DFT results

Q: What does HSE06 hybrid DFT give for Fr2NiH2F2 (#69)?
A: The avg. NN distance (F) is 1.848 angstrom.

Task: estimate the HSE06 hybrid DFT result for LuAlH5F (#107) (remark: doubtful: two programs disagree under PBEsol).
Answer: avg. NN distance (F) 1.847 angstrom

Task: estimate the DFT (PBEsol) result for SrTeF6 (#12) (remark: doubtful).
Answer: avg. NN distance (F) 2.068 angstrom